Calculated properties

orthorhombic CuPtCo4 (space group Pmm2, No. 25) was studied in EAM (force field), where its GH equals 54.77 GPa, its E_Hill equals 149.0 GPa, its polycrystalline Poisson's ratio ν (Hill average) equals 0.360, its longitudinal wave velocity of the polycrystalline aggregate equals 4.623 km/s, its speed of sound (shear waves, polycrystal) equals 2.163 km/s and its ΘD (elastic) equals 319.5 K.
Within PET-OMat-S (machine-learned potential), SnPb2STe2 (space group C2/m) (C2/m order) is found to have a GH of 20.28 GPa, an E_Hill of 52.34 GPa, a highest Gamma-point phonon wavenumber of the calculated cell of 149.1 cm⁻¹, a ΔE vs. Imm2 order of -0.370 meV per atom, a polycrystalline Poisson's ratio ν (Hill average) of 0.290 and a longitudinal wave velocity of the polycrystalline aggregate of 3.102 km/s.
monoclinic SnAu4K4Ge (space group C2, No. 5) was studied in PET-MAD-S 1.6 (machine-learned potential), where its GH equals 11.97 GPa, its E_Hill equals 31.47 GPa, its polycrystalline Poisson's ratio ν (Hill average) equals 0.314, its longitudinal wave velocity of the polycrystalline aggregate equals 2.565 km/s, its speed of sound (shear waves, polycrystal) equals 1.336 km/s and its ΘD (elastic) equals 146.4 K.
Within PET-OMat-S (machine-learned potential), SrMn2Al9 (space group P6/mmm) (remark: doubtful: it relaxed to a cell whose proportions differ from the given one's by over 8%) is found to have a GH of 41.50 GPa, an E_Hill of 102.6 GPa, a single-crystal elastic constant C11 of 135.7 GPa, a single-crystal elastic constant C12 of 54.69 GPa, a single-crystal elastic constant C13 of 45.30 GPa and a single-crystal elastic constant C33 of 66.46 GPa.
tetragonal PrSeCl (space group P4/nmm, No. 129) was studied in GGA-PBEsol, where its GH equals 34.53 GPa, its E_Hill equals 89.06 GPa, its single-crystal elastic constant C11 equals 106.8 GPa, its single-crystal elastic constant C12 equals 55.50 GPa, its single-crystal elastic constant C13 equals 43.69 GPa and its single-crystal elastic constant C33 equals 136.4 GPa.
CoNiCuAl2 (space group P3m1) was studied in PET-OMat-S (machine-learned potential), where its GH equals 55.10 GPa, its E_Hill equals 145.6 GPa, its single-crystal elastic constant C11 equals 217.9 GPa, its single-crystal elastic constant C12 equals 110.4 GPa, its single-crystal elastic constant C13 equals 75.24 GPa and its single-crystal elastic constant C33 equals 265.9 GPa.
Within rVV10, tetragonal HgMoO4 (mercury(II) molybdate) (space group I41/a, No. 88) is found to have a GH of 13.74 GPa, an E_Hill of 39.29 GPa and a polycrystalline Poisson's ratio ν (Hill average) of 0.429.
trigonal ZrHgF6 (space group P-31c, No. 163) was studied in SevenNet-l3i5 (machine-learned potential), where its GH equals 10.26 GPa, its E_Hill equals 22.86 GPa, its single-crystal elastic constant C11 equals 15.20 GPa, its single-crystal elastic constant C12 equals 0.90 GPa, its single-crystal elastic constant C13 equals 8.23 GPa and its single-crystal elastic constant C33 equals 39.89 GPa.